- Y2Si2O7 glass, one H2 molecule, at one cell's bottleneck, in a ring of 3 Y, 3 Si and 6 O atoms, centred 1.97 Å from the nearest atom of the undisturbed glass, closest contact H to O 1.90 Å: rev-vdW-DF2 on r2SCAN+rVV10 geometries (remark: not checked against measurements; a learned potential made the glass) Ea for permeation (highest transition state on the easiest route through the glass vs. the free gas) 0.95 eV, activation energy for diffusion, from the most stable site to the top of the easiest path through the glass 1.02 eV